DFT results

orthorhombic MgZn2O3 (Pmm2), silver on the zinc site (Ag_Zn) (site 3 of 3), 12.5% Ag by PBEsol+D3(BJ) -> net spin magnetisation per cell 0.998 μ_B, largest on-site spin moment 0.283 μ_B
In2AlP3 (P3m1), neutral P vacancy (next to 3 Al and 1 In), 24-atom cell by PBEsol (remark: doubtful: the moment doesn't fit the electron count, so bands are partly filled on this k-mesh) -> net spin magnetisation per cell 0.778 μ_B, largest on-site spin moment 0.126 μ_B
monoclinic ScGaYAlN4 (Pm), neutral missing nitrogen atom (v_N) (next to 2 Ga, 1 Sc and 1 Y), 32-atom cell by PBEsol (remark: doubtful: the moment doesn't fit the electron count, so bands are partly filled on this k-mesh) -> net spin magnetisation per cell 0.638 μ_B, largest on-site spin moment 0.034 μ_B
MgZnO2 (P3m1), Ag substituting for Zn, 1 in 9 by PBE -> net spin magnetisation per cell 0.998 μ_B, largest on-site spin moment 0.274 μ_B
orthorhombic HZO (Cmmm), neutral missing zirconium atom (v_Zr), 24-atom cell by PBEsol (remark: doubtful: the moment doesn't fit the electron count, so bands are partly filled on this k-mesh) -> net spin magnetisation per cell 2.333 μ_B, largest on-site spin moment 0.270 μ_B
monoclinic Ga2Al5P2As5 (Cm), neutral missing arsenic atom (v_As) (site 1 of 5), 42-atom cell by PBE (remark: doubtful: the moment doesn't fit the electron count, so bands are partly filled on this k-mesh) -> net spin magnetisation per cell 0.810 μ_B, largest on-site spin moment 0.064 μ_B
NaSb3F10 (P63), neutral Cu interstitial, 28-atom cell by PBE -> net spin magnetisation per cell 1 μ_B, largest on-site spin moment 0.059 μ_B
wurtzite zinc sulfide, bromine on the sulfur site (Br_S), under -0.5% of biaxial strain in the (0001) plane, 25% Br by HSE06 (remark: doubtful) -> net spin magnetisation per cell 0.125 μ_B, largest on-site spin moment 0.032 μ_B
trigonal Ga3AlAs4 (P3m1), neutral missing arsenic atom (v_As) (site 4 of 4), 32-atom cell by HSE06 (remark: doubtful) -> net spin magnetisation per cell 0.500 μ_B, largest on-site spin moment 0.056 μ_B
orthorhombic titanium dioxide (C222_1), hydrogen on the oxygen site (H_O) (site 3 of 3), 1 in 24 by PBE (remark: doubtful: the moment doesn't fit the electron count, so bands are partly filled on this k-mesh) -> net spin magnetisation per cell 0.882 μ_B, largest on-site spin moment 0.128 μ_B
trigonal InGaAs2 (P3m1), neutral arsenic on the indium site (As_In), 36-atom cell by PBE+D4 (remark: doubtful) -> net spin magnetisation per cell 0.245 μ_B, largest on-site spin moment 0.084 μ_B
antifluorite potassium sulfide, bismuth on the sulfur site (Bi_S), 1 in 8 by PBEsol -> net spin magnetisation per cell 1.001 μ_B, largest on-site spin moment 0.473 μ_B
rhombohedral LaSc2RuO6 (R3), zirconium on the scandium site (Zr_Sc) (site 2 of 2), 12.5% Zr by PBEsol -> net spin magnetisation per cell 3 μ_B, largest on-site spin moment 0.490 μ_B
trigonal Ca2AsCl (P3m1), neutral missing calcium atom (v_Ca) (4-fold site), under +1.5% of biaxial strain in the (0001) plane (on the ordered crystal's own axes), 36-atom cell by PBE+D4 (remark: doubtful) -> net spin magnetisation per cell 2 μ_B
trigonal TiSnS4 (P3m1), gallium on the tin site (Ga_Sn), 1 in 4 by LDA (remark: doubtful) -> net spin magnetisation per cell 0.226 μ_B, largest on-site spin moment 0.034 μ_B
monoclinic magnesium metagermanate (Cm), gallium on the germanium site (Ga_Ge) (6-fold site), 25% Ga by BLYP+D3(BJ) -> net spin magnetisation per cell 1 μ_B